DFT results

| compound | space group | functional | remark | result |
|---|---|---|---|---|
| Cl8Mn2Na3 | P-1, no. 2 | r2SCAN+U+rVV10 | - | formation energy -1.7 eV/atom |
| (101) Sc5Tc surface | C2/m, no. 12 | r²SCAN | - | surface energy σ 1.2 J/m2 |
| LiNbO3-type FeO3Sc | - | r2SCAN+U | without LO-TO splitting | highest optical phonon frequency at Γ 649 cm-1 |
| Hf6C5N | C2/m | r²SCAN | - | modulus of rigidity 205 GPa; E 485 GPa |